DD-PBE0 on HSE06 geometries gives a Ba substitutional on Hf in m-HfO$_{2}$ (charge -1, spin 1/2, about C1 symmetry, nucleus: O with 3 Hf at 2.05 to 2.12 Å, 2.66 Å from the atom with the most spin) (remark: this charge is never the stable one) an isotropic ¹⁷O hyperfine constant A$_{iso}$ of -6.11 MHz, an anisotropic part b of the ¹⁷O hyperfine interaction (A∥ = a$_{iso}$ + 2b) of -4.24 MHz, a ¹⁷O C$_{Q}$ of -0.70 MHz and a Voronoi spin population of the atom of 0.024 electrons.
rev-vdW-DF2 gives the band of the rock of CH3 bonded to two Al (the lower in wavenumber of 2 such; one mode per cell) at the reacting site after the step O-SiMe3* + Al2Me6 → O-Al2Me5* + SiMe4 (earlier: SiMe3(NMe2) binds at O-H and loses NMe2 as HNMe2) on α-cristobalite SiO$_{2}$(101) slab bearing 4.9 single silanols (≡Si-OH) per square nanometer of surface (in-plane cell area of 1.6 nm²) (remark: such values missed their lab check in r2SCAN+rVV10; the product may have lower forms) a harm. freq. of 795 cm-1.
a mean-field microkinetic model on r2SCAN+rVV10//rev-vdW-DF2 (worse than guessing on published processes) predicts that thermal ALD of Ir on Ir(211) from IrCp(CO)2, then NH3 (doses: 10 Pa for 2 s then 100 Pa for 10 s, with 5 s purges) (remark: this model missed its lab check; every site acts as a step edge in the model; the precursor already loosens a ligand as it lands; the model has no sink for the precursor's carbon, so any that stays limits growth; no growth of Ir, with solid C favoured; that may be false, as this functional puts deposition too far uphill) has a net areal density of Ir atoms added per cycle at 100 °C of 0.018 atoms/nm² and a net areal density of Ir atoms added per cycle at 300 °C of 0.00 atoms/nm².
r2SCAN+rVV10 predicts that the removal of one surface atom as SiF3(g) on Si(111):H with one H on every top-layer Si atom, after uptake of 5.2 HF per nm² (surface area of 1.15 nm² per cell) (remark: not checked against measurements; a rebuilt layer, which a real surface needn't reach; an upper bound) has an energy of removal at the most favourable site found, using surface ligands where any are needed of 2.98 eV.
HSE06 on r2SCAN geometries predicts that CdTe (F-43m) with N on 6.25% of the Te sites (9.0×10²⁰ cm⁻³) (periodic array of neutral dopants, at the undoped r2SCAN+rVV10 lattice, no spin-orbit coupling) (remark: not checked against measurements) has a Fermi level penetration into the valence band (rigid bands of the pure host, same hole density) of 0.206 eV and a rigid-band DOS at E$_{F}$ of the host at the same p-type carrier concentration of 6.9e+21 per eV per cm³.
transition-state theory with Eckart tunneling on PW6B95-D3(BJ)//ωB97X-D3(BJ) gives the gas-phase ligand exchange WOF$_{4}$ + (CH$_{3}$)$_{3}$CNH$_{2}$ → WO((CH$_{3}$)$_{3}$CNH)F$_{3}$ + HF (remark: the same calculation in ωB97M-V missed its lab check on rates) a log10 of the high-pressure-limit rate constant (cm³ molecule⁻¹ s⁻¹) at 100 °C of -17.5, a log10 of the high-pressure-limit rate constant (cm³ molecule⁻¹ s⁻¹) at 200 °C of -16.8, a log10 of the high-pressure-limit rate constant (cm³ molecule⁻¹ s⁻¹) at 300 °C of -16.3 and a log10 of the high-pressure-limit rate constant (cm³ molecule⁻¹ s⁻¹) at 400 °C of -16.0.
r²SCAN predicts that nitrogen on the oxygen site at the undissociated basal-plane screw dislocation in hexagonal ZnO in P6$_{3}$mc (Burgers vector 1/3⟨11-20⟩, line along ⟨11-20⟩, core structure: shuffle set, in the middle of a six-membered ring, one defect per 12.9 Å of line) (remark: not checked against measurements) has a 0/-1 charge-state transition energy at the dislocation core, referenced to the bulk valence band edge of 0.96 eV and a charge transition level ε(0/-1) in the bulk, relative to the VBM of 0.64 eV.
r²SCAN gives B at interstitial positions of the Σ5 (310)[001] symmetric tilt grain boundary in fcc Cu (40-site bicrystal, 3.6 Å wide at its narrowest, GBs every 12 Å, one B atom per 0.20 nm² of GB, strained along the GB normal at 0 K with lateral lattice constants fixed, ε = 0 at the pristine bicrystal length, positive = tensile) a normal component of stress at 0% extension of -2.6 GPa, a normal component of stress at 3% extension of 3.1 GPa, a normal component of stress at 6% extension of 8.0 GPa, a normal component of stress at 9% extension of 11.5 GPa, a normal component of stress at 12% extension of 14.6 GPa and a normal component of stress at 15% extension of 17.1 GPa.
rev-vdW-DF2 predicts that an ordered monolayer of the carboxylic acid C12H24O3 (R-COOH → RCOO* + ½ H2, R = 11-hydroxyundecyl) on adsorbate-free Ag(111) surface (packing density 3.97 molecules/nm², 2 per supercell) (remark: this kind of calculation missed its lab check; such changes were mostly too negative) has a work function shift ΔΦ on coating of -0.51 eV.
r2SCAN+rVV10 gives an uncharged 180° domain wall in an NbOI2-type monolayer of NbOFCl (F above, Cl below) (started within a pair of chains, two walls per 4 cells) (remark: not checked against measurements; the wall may be at a saddle, and functionals differ widely) a DW energy E$_{DW}$ (negative if the striped state is preferred) of -0.38 meV/Å, a maximum-slope wall width between rows of 2.8 Å and a maximum polar displacement between domain walls normalized to the single-domain value of 1.02.
rev-vdW-DF2//r2SCAN+rVV10 predicts that the removal of one surface atom as GaBr3(g) on GaN(10-10) terminated by one OH per top Ga and one H per top N, after OH→Br substitution of 6.1 per nm² (surface area of 0.99 nm² per cell) (remark: not checked against measurements; an upper bound) has an energy of removal at the most favourable site found, using surface ligands where any are needed of 4.37 eV.
PBEsol on r2SCAN geometries predicts that Ca migration by the vacancy mechanism in Ta in Im-3m (on Ta's site, paired with a vacancy of Ta) (remark: not checked against measurements) has a 3D migration barrier of 1.04 eV and a highest saddle-point energy for solute jumps, relative to the most stable solute–vacancy pair of 0.12 eV.
harmonic transition-state theory on RPBE//rev-vdW-DF2 gives MoO$_{2}$Cl$_{2}$* → MoOCl$_{2}$* + O* on Mo(110) precovered with 14.3 Al/nm² (in-plane cell area 1.12 nm²) (remark: it may split as it lands; may be too fast, as any rise to the separated fragments isn't counted) a log10(k$_{1}$/s⁻¹), forward step, T = 200 °C of 8.3, a log10(k$_{1}$/s⁻¹), forward step, T = 300 °C of 9.2 and a log10(k$_{1}$/s⁻¹), forward step, T = 400 °C of 9.8.
r²SCAN gives an O atom (bonded to 4 Zn; 2.90 Å from the defect) at an O vacancy with one H 2.1 Å away (charge -1; as H on metal; the missing O was bonded to 2 In and 2 Zn; the metals nearest to the vacant site are In at 1.4 Å, Zn at 2.2 Å, Zn at 2.6 Å, Zn at 2.7 Å and In at 2.7 Å) in amorphous InGaZnO_x (In/Ga/Zn molar ratio 5/1/6) (remark: not checked against measurements; a learned potential made the glass; the structure isn't a minimum in HSE06; it may ionize in a larger cell; metals trap two of the electrons, and in HSE06 such forms are almost never as stable as charge +1; without the cell's charged background, about 0.2 eV higher per unit of positive charge; with the core hole its sign may differ) an initial-state O 1s binding energy relative to the average for oxygen in the defect-free film of 0.17 eV and a change in the atom's initial-state O 1s binding energy on introducing the defect of 0.08 eV.
GGA-PBEsol predicts that antipolar orthorhombic Pbca Hf$_{0.5}$Zr$_{0.5}$O$_{2}$ with a chromium cation fraction of 12.5% and a compensating oxygen-vacancy concentration of 3.12% of O sites (zero stress, one Hf$_{14}$Zr$_{14}$Cr$_{4}$O$_{62}$ special quasirandom structure (SQS)) (remark: not checked against measurements) has an energy relative to the polar orthorhombic Pca2_1 phase of -2.9 meV per formula unit.
ωB97M-V/SMD//B3LYP-D4 predicts that aqueous-phase scission of the silicon–oxygen bond in Si(OH)$_{3}$-OSiH$_{3}$ (a molecular model for SiO$_{2}$) by H$_{3}$PO$_{4}$ (plus 2 explicit H2O, etchant conc. 1 M, proceeding associatively) (remark: this method missed its lab check; a structure keeps a stray imaginary mode) has a TS1 electronic energy relative to the free reactants (Si-O bond forms) of -16.4 kJ mol⁻¹ and an E$_{elec}$ rel. to isolated reactants (2nd intermediate, adduct) of -5.5 kJ mol⁻¹.
r2SCAN on HSE06 geometries predicts that a pair made of a Ca substitutional on Al and an Y substitutional on Al in w-AlN (charge +1, spin 1, about Cs symmetry, nucleus: Al with 4 N at 1.86 to 1.90 Å, 1.9 Å from the atom with the most spin, mean of 2 alike) has a quadrupole coupling constant C$_{Q}$(²⁷Al) of 5.90 MHz and a Voronoi spin population of the atom of -0.006 electrons.
r2SCAN molecular dynamics predicts that one impact of a neutral 50 eV Ar atom on Si$_{0.5}$Ge$_{0.5}$(100)-p(2×2) (clean, buckled dimers) (normal incidence, impact parameters 0.80 Å to top-layer Ge and 1.81 Å to Ge at depth 1.5 Å, slab at 0 K, depth measured from the topmost host atom, positive inward) (remark: one trajectory, not a mean) has a potential energy change ΔV at 0.8 fs along the trajectory of 0.01 eV, a potential energy change ΔV at 5 fs along the trajectory of 0.13 eV, a potential energy change ΔV at 9.2 fs along the trajectory of 0.88 eV, a potential energy change ΔV at 13.5 fs along the trajectory of 3.88 eV, a potential energy change ΔV at 18 fs along the trajectory of 15.43 eV and a potential energy change ΔV at 20.2 fs along the trajectory of 21.71 eV.
PBEsol on HSE06 geometries gives an O vacancy with added 2 H (charge +4; 6.0 Å into the amorphous InGaZnO4 from the interface; nearest its centre are O at 2.0 Å, O at 2.2 Å and H at 2.3 Å) in a stack of amorphous SiO$_{2}$/amorphous InGaZnO$_{4}$ heterostructure (remark: atoms' shifts narrowly missed their lab check; one small model of the interface; includes a wider rearrangement of the stack; an unsure alignment; the passivant doesn't stay bonded at the defect) a defect-induced O 1s core-level binding energy shift (initial-state approximation, single atom at 3.0 Å from the defect centre, higher-valued of 2 groups there) of 1.40 eV, a defect-induced initial-state Zn 2p core-level shift for one atom 3.2 Å from the defect center of 0.27 eV, a defect-induced initial-state Ga 2p core-level shift for one atom 3.2 Å from the defect center of 0.52 eV, a defect-induced initial-state Zn 2p core-level shift for one atom 3.3 Å from the defect center of 1.02 eV, a defect-induced initial-state In 3d core-level shift for one atom 3.4 Å from the defect center of 0.90 eV and a defect-induced initial-state In 3d core-level shift for one atom 3.5 Å from the defect center of 0.67 eV.
r2SCAN+rVV10 gives the reaction 1/2 I2(g) → I(surface) on initially unpassivated, dimerized germanium (100) in the buckled p(2×2) structure, after adsorbing 9.4 iodine atoms per nm² (surface area of 1.28 nm² per cell) (remark: this method missed its lab check on metals; a rebuilt layer, which a real surface needn't reach) an integral reaction energy at this coverage, averaged from zero coverage of -1.15 eV and an incremental reaction energy, averaged from 7.8 per nm² up to this coverage of -0.48 eV.
rev-vdW-DF2 predicts that W(C$_{6}$H$_{6}$)$_{2}$_ads on tungsten (110) (remark: this method missed its lab check on binding energies) has a Gibbs adsorption energy within the harmonic approximation at 400 °C and 10 Pa of -0.25 eV.
ωB97M-V/SMD//B3LYP-D4 gives wet-chemical oxidation by aqueous ClO⁻ of the Si-H bond in SiF$_{3}$-H (extra explicit H2O: 3, etchant: 1 mol/L, reaction type: multistep oxidation) (remark: this method missed its lab check) a ΔG(INT1, adduct) at 25 °C relative to separated reactants of -25.3 kJ mol⁻¹, a Gibbs energy of the Si–O bond-forming transition state (TS2) at 25 °C measured from the reactants at infinite separation of -12.2 kJ mol⁻¹, a G$_{rel}$ of intermediate 2 (adduct, 25 °C, reference: reactants at infinite separation) of -14.3 kJ mol⁻¹, a Gibbs energy of the third transition state relative to the separated reactants (H-O forms, Si-H breaks and O-Cl breaks, 25 °C) of 38.0 kJ/mol and a Gibbs free energy of the product complex relative to the separated reactants at 25 °C of -414.1 kJ mol⁻¹.
HSE gives a pair made of a Ga substitutional on Al and a Mg substitutional on Al in α-Al$_{2}$O$_{3}$ in R-3c (charge 0, spin 1/2, about C1 symmetry, nucleus: Al with 6 O at 1.83 to 2.01 Å, 1.84 Å from the atom with the most spin) (remark: the isotropic part lacks core polarization) a ²⁷Al principal hyperfine constant A$_{ii}$ (smallest in magnitude) of -22.7 MHz, an intermediate-magnitude principal value of the ²⁷Al hyperfine tensor of -25.6 MHz and a largest-magnitude principal component of A(²⁷Al) of -26.2 MHz.
r²SCAN gives brittle cleavage along a (0001) sheet of W solutes occupying Ru lattice sites in hexagonal Ru in P6$_{3}$/mmc (Γ_W = 3.95 nm⁻² (1 per 4 primitive 2D cells), cell charge q = 0, cleaved between atomic planes spaced by 2.13 Å) (remark: this method missed its lab check) a change in relaxed work of separation per W atom (bulk-to-surface segregation energy, negative if embrittling) of 0.19 eV and a relaxed (W$_{sep}$ − W$_{sep}$,pure)/W$_{sep}$,pure of 2.1 %.
LC-ωPBE-D3(BJ)/SMD//B3LYP-D4 with no outer waters gives the aqueous equilibrium [Cr(H$_{2}$O)$_{6}$]³⁺ + C$_{10}$H$_{12}$N$_{2}$O$_{8}$⁴⁻ ⇌ [Cr(C$_{10}$H$_{12}$N$_{2}$O$_{8}$)]⁻ + 6 H$_{2}$O (ligand, in any protonation state: ethylenediaminetetraacetate) (remark: the same calculation in ωB97M-V/SMD missed its lab check; the method's mean absolute error on like measurements is 10.4 log units) a log10 K$_{assoc}$ at T = 25 °C of 74.9.
BEEF-vdW on rev-vdW-DF2 geometries predicts that an ordered monolayer of the sulfonic acid C6H6O3S (R-SO3H → RSO3* + ½ H2, R = phenyl) on bare Co(0001) (3.17 molecules per nm², 1 per cell) (remark: not checked against measurements) has a ΔE$_{rxn}$ per molecule (vs uncoated surface + gas, negative if favourable) of -1.07 eV and a surface work function prior to functionalisation of 5.13 eV.
r2SCAN+rVV10 gives polar o-HfO$_{2}$ co-doped with cation-site Al (6.25%) and anion-site H (3.12%) (zero stress, one Hf$_{30}$Al$_{2}$O$_{62}$H$_{2}$ special quasirandom structure (SQS)) an average volume per cation of 32.67 Å³ and an avg. polar displacement of anions vs. ideal fluorite lattice sites of 0.259 Å.
ωB97M-V/C-PCM//B3LYP-D4 predicts that aqueous-phase scission of the silicon–oxygen bond in Si(OH)$_{3}$-OSi(OSiH$_{3}$)$_{3}$ (a molecular model for SiO$_{2}$) by the OH⁻ ion (plus 3 explicit H2O, etchant conc. 1 M, proceeding associatively) (remark: this method missed its lab check) has an activation free energy at 25 °C (largest rise from the reactants or any earlier minimum) of 40.1 kJ mol⁻¹ and a lg(k/s⁻¹) per bond from Eyring theory at 25 °C and c(etchant) = 1 mol/L of 5.8.
r2SCAN+rVV10 gives a gain peak (mostly the O-H stretch of weakly hydrogen-bonded OH bonded to two Zn) in the infrared difference spectrum (after less before, reacting groups only, field normal to the surface, 20 cm-1 line width) of the step O-H* + O-AlCl2* → (O)2AlCl* + HCl (earlier: AlCl3 monomer binds at O-H and loses Cl as HCl) on a-InGaZnO$_{4}$ with 6.9 surface OH sites per nm² (in-plane cell area of 1.2 nm²) (remark: such values missed their lab check in r2SCAN+rVV10; one small patch, and a learned potential made the glass; other bonds also changed, which the equation doesn't show; the product may have lower forms) a harm. freq. of 3638 cm-1.
HSE predicts that a pair made of a B antisite on the N site and a vacancy on the N sublattice in h-BN in P6$_{3}$/mmc (at the measured lattice, charge 0, spin 1/2, about Cs symmetry, nucleus: B with 2 N at 1.39 to 1.40 Å, 2.71 Å from the atom with the most spin) has a nuclear quadrupole coupling constant of ¹¹B of -4.54 MHz, an EFG asymmetry parameter η of 0.11, a Voronoi spin population of the atom of 0.000 electrons, an atomic s spin population ρ$_{s}$ (PAW sphere) of -0.002 electrons and a spin-up minus spin-down p occupation in the atom's PAW sphere of -0.007 electrons.
r2SCAN on HSE06 geometries predicts that Hf on Si's site next to Si on N's site in β-Si3N4 in P63/m (charge 0, spin 1/2, on the N site with 3 Si at a mean 1.74 Å, about C1 symmetry, nucleus: Si with 3 N at 1.74 to 1.76 Å and 1 Si at 2.35 Å, 2.35 Å from the atom with the most spin) (remark: the isotropic part lacks core polarization) has a ²⁹Si isotropic hyperfine coupling constant of 17.8 MHz and a b(²⁹Si) (A∥ = a + 2b) of 1.53 MHz.
RPBE//rev-vdW-DF2 gives cyclo[CH$_{2}$CH$_{2}$CHCHCHCHCHCH] on the Al/Cu-terminated η2-CuAl(001) surface (b < c < a setting) (remark: the same calculation in rev-vdW-DF2 missed its lab check) an adsorption energy (negative values indicate binding) of -1.42 eV and a formation energy (reference species: CH$_{4}$(g), H$_{2}$(g)) of 9.68 eV.